DFT results

At the r2SCAN level, La6Ge2RuS14 (P3, no. 143) shows an energy above hull of 0.0 meV/atom, a cohesive energy of 5.27 eV/atom and a density of 4.70 g/cm³.
At the r2SCAN level, LiAlCl4 (P21/c) shows an energy above hull of 0.0 meV/atom, a cohesive energy of 3.63 eV/atom and a density of 1.97 g/cm³.
According to r2SCAN, HfS2 (P2_1/m, no. 11) has an energy above hull of 80 meV/atom, a cohesive energy of 5.81 eV/atom, a density of 6.68 g/cm³ and a formation energy with spin-orbit coupling of -1.720 eV/atom. Experiment gives HfS2 (P-3m1) a density of 6.03 g/cm³.
According to r2SCAN, Ag3Sn2Ge3P6 (I-43m, no. 217) has an energy above hull of 0.0 meV/atom, a cohesive energy of 3.43 eV/atom, a density of 5.47 g/cm³ and a formation energy with spin-orbit coupling of -0.069 eV/atom.